DFT results

Be$_{17}$Hf$_2$ [P6$_3$/mmc] by r2SCAN -> imaginary part of the interband dielectric function at 0.5 eV 39, imaginary part of the interband dielectric function at 0.75 eV 35, imaginary part of the interband dielectric function at 1 eV 31, imaginary part of the interband dielectric function at 1.25 eV 25, imaginary part of the interband dielectric function at 1.5 eV 23, imaginary part of the interband dielectric function at 2 eV 19
NiSc [Pm$\bar{3}$m] by r2SCAN -> imaginary part of the interband dielectric function at 0.5 eV 4.5, imaginary part of the interband dielectric function at 0.75 eV 15, imaginary part of the interband dielectric function at 1 eV 14, imaginary part of the interband dielectric function at 1.25 eV 7.9, imaginary part of the interband dielectric function at 1.5 eV 6.8, imaginary part of the interband dielectric function at 2 eV 6.0
AlBaMg$_2$Zn$_4$ [R$\bar{3}$m] by r2SCAN -> imaginary part of the interband dielectric function at 3 eV 12, imaginary part of the interband dielectric function at 5 eV 2.3
BaIn$_6$Sn$_2$ [P4/mmm] by r2SCAN -> imaginary part of the interband dielectric function at 3 eV 11, imaginary part of the interband dielectric function at 5 eV 2.2
YSc2Ni4Si4 [Immm] by r2SCAN -> imaginary part of the interband dielectric function at 3 eV 15, imaginary part of the interband dielectric function at 5 eV 8.7
SiSrZn [C2/m] by r2SCAN -> imaginary part of the interband dielectric function at 3 eV 20, imaginary part of the interband dielectric function at 5 eV 5.6
La$_2$Ni$_{12}$Si$_7$ [P$\bar{6}$] by r2SCAN -> imaginary part of the interband dielectric function at 0.5 eV 96, imaginary part of the interband dielectric function at 0.75 eV 68, imaginary part of the interband dielectric function at 1 eV 41, imaginary part of the interband dielectric function at 1.25 eV 28, imaginary part of the interband dielectric function at 1.5 eV 20, imaginary part of the interband dielectric function at 2 eV 16
Ca$_5$Ge$_6$Ni$_6$ [Im$\bar{3}$m] by r2SCAN -> imaginary part of the interband dielectric function at 0.5 eV 49, imaginary part of the interband dielectric function at 0.75 eV 21, imaginary part of the interband dielectric function at 1 eV 21, imaginary part of the interband dielectric function at 1.25 eV 13, imaginary part of the interband dielectric function at 1.5 eV 12, imaginary part of the interband dielectric function at 2 eV 19
LaPdAs [P63/mmc] by r2SCAN -> imaginary part of the interband dielectric function at 0.5 eV 2.0, imaginary part of the interband dielectric function at 0.75 eV 1.5, imaginary part of the interband dielectric function at 1 eV 1.7, imaginary part of the interband dielectric function at 1.25 eV 4.0, imaginary part of the interband dielectric function at 1.5 eV 23, imaginary part of the interband dielectric function at 2 eV 22
ordered Hf$_{0.5}$Ti$_{0.5}$As [P$\bar{3}$m1] by r2SCAN -> imaginary part of the interband dielectric function at 0.5 eV 53, imaginary part of the interband dielectric function at 0.75 eV 43, imaginary part of the interband dielectric function at 1 eV 37, imaginary part of the interband dielectric function at 1.25 eV 35, imaginary part of the interband dielectric function at 1.5 eV 23, imaginary part of the interband dielectric function at 2 eV 16
Ag$_2$ZnZr [P4mm] by r2SCAN -> imaginary part of the interband dielectric function at 3 eV 8.4, imaginary part of the interband dielectric function at 5 eV 6.6
Ir$_4$NbRh [Cmmm] by r2SCAN -> imaginary part of the interband dielectric function at 0.5 eV 116, imaginary part of the interband dielectric function at 0.75 eV 93, imaginary part of the interband dielectric function at 1 eV 64, imaginary part of the interband dielectric function at 1.25 eV 45, imaginary part of the interband dielectric function at 1.5 eV 46, imaginary part of the interband dielectric function at 2 eV 42
TiZn [P4/mmm] by r2SCAN -> imaginary part of the interband dielectric function at 3 eV 15, imaginary part of the interband dielectric function at 5 eV 5.3
BiIn$_4$S$_8$Sn [R3m] by r2SCAN+rVV10 -> imaginary part of the interband dielectric function at 0.5 eV 0.02, imaginary part of the interband dielectric function at 0.75 eV 1.1, imaginary part of the interband dielectric function at 1 eV 2.8, imaginary part of the interband dielectric function at 1.25 eV 0.47, imaginary part of the interband dielectric function at 1.5 eV 0.72, imaginary part of the interband dielectric function at 2 eV 4.2
AsCrMn [F$\bar{4}$3m] by r2SCAN -> imaginary part of the interband dielectric function at 3 eV 14, imaginary part of the interband dielectric function at 5 eV 11
Ga$_2$Ni$_2$Zn [P4/mbm] by r2SCAN -> imaginary part of the interband dielectric function at 0.5 eV 44, imaginary part of the interband dielectric function at 0.75 eV 20, imaginary part of the interband dielectric function at 1 eV 13, imaginary part of the interband dielectric function at 1.25 eV 20, imaginary part of the interband dielectric function at 1.5 eV 28, imaginary part of the interband dielectric function at 2 eV 26